compound & symmetry & theory & result & experimental value \\
\hline
orthorhombic ScAl2N3 & Cmc2_1 & hybrid DFT (HSE06) & computed smallest direct gap 4.18 eV & - \\
monoclinic NaBa2LuO2(O2)2 & C2 & hybrid DFT (HSE06) & computed smallest direct gap 5.04 eV & - \\
cubic Cs2NaMoBr6 & Fm-3m & hybrid DFT (HSE06) & computed smallest direct gap 3.12 eV & - \\
monoclinic Bi2SiO5 & C2/c & hybrid DFT (HSE06) & computed smallest direct gap 3.76 eV & - \\
CrReO4F2 & P1 & r2SCAN+U & computed smallest direct gap 2.05 eV & - \\
Li2Ag2SiSe4 & Pban & DFT (r2SCAN) & computed smallest direct gap 1.96 eV & - \\
Na4CuF6 & P-1 & hybrid DFT (HSE06) & computed smallest direct gap 4.98 eV; mass per unit volume 3.01 g/cc & - \\
cubic CsRbCa2F6 & Fm-3m & r2SCAN0 & computed smallest direct gap 10.25 eV; mass per unit volume 3.83 g/cc; ΔE vs. competing phases 3 meV atom⁻¹ & - \\
rhombohedral Na3AgSe2 & R-3c & hybrid DFT (HSE06) & computed smallest direct gap 3.14 eV & - \\
cubic Rb2ZnPdF6 & Fm-3m & DFT (r2SCAN) & computed smallest direct gap 1.72 eV & - \\
orthorhombic Rb2PdSb2 & Cmcm & hybrid DFT (HSE06) & computed smallest direct gap 1.55 eV & - \\
tetragonal Cu2CoS2 & I-4m2 & r2SCAN+rVV10 & computed smallest direct gap 0.25 eV & - \\
orthorhombic Na3FeP2 & Ibam & DFT (r2SCAN) & computed smallest direct gap 0.85 eV & - \\
tetragonal Na2CuTe2 & I4/mmm & hybrid DFT (HSE06) & computed smallest direct gap 0.71 eV & - \\
orthorhombic CsPO3 & Pbcm & DFT (r2SCAN) & computed smallest direct gap 5.71 eV & - \\
rhombohedral Mn3O4 & R-3m & r2SCAN+U & computed smallest direct gap 0.62 eV & - \\
bromargyrite (AgBr) & - & hybrid DFT (HSE06) & computed smallest direct gap 3.77 eV & AgBr (phase not stated): smallest direct gap 4.44 eV (4.2 K, exciton peak plus binding energy, optical absorption) \\
monoclinic Na2ZnGeO4 & Pc & hybrid DFT (HSE06) & computed smallest direct gap 4.62 eV & - \\
cubic Si3As4 & P-43m & DFT (r2SCAN) & computed smallest direct gap 0.78 eV & - \\
tetragonal Cs2MoBr4 & P4/mmm & r2SCAN+rVV10 & computed smallest direct gap 1.84 eV & - \\
CsTcBr3 & Pm-3m & hybrid DFT (HSE06) & computed smallest direct gap 2.80 eV & - \\
tetragonal Bi2ZnTiO6 & P4mm & hybrid DFT (HSE06) & computed smallest direct gap 3.46 eV; mass per unit volume 7.70 g/cc; ΔE vs. competing phases 69 meV atom⁻¹ & - \\
hexagonal TlScS2 & P6_3/mmc & hybrid DFT (HSE06) & computed smallest direct gap 2.86 eV & - \\
trigonal CaMgZnBi2 & P3m1 & HSE06+D3 & computed smallest direct gap 0.39 eV; mass per unit volume 6.77 g/cc; ΔE vs. competing phases 17 meV atom⁻¹ & - \\